Calculations on a vanadium substitutional on Cu in CuAl₂ (I4/mcm) with PBEsol on r2SCAN geometries yield a magnetic moment of V of 0.62 μB.

With optB86b-vdW on r2SCAN geometries, we obtain for V migration by the vacancy mechanism in TaB2 (P6/mmm) (on Ta's site, paired with a vacancy of Ta) a magnetic moment of V (in the lowest state) of 0.19 μB.